When gaseous CF3COMe⁻ (doublet, anion of: 1,1,1-trifluoroacetone) is calculated with ωB97X-D3(BJ), the Hirshfeld spin population on the CH3 group is 0.09, the lowest Hirshfeld spin population on one C atom that bears no H is 0.10, the highest Hirshfeld spin population on one C atom that bears no H is 0.40, the Hirshfeld spin population on the O atom is 0.34, the lowest Hirshfeld spin population on one F atom is 0.01 and the highest Hirshfeld spin population on one F atom is 0.04.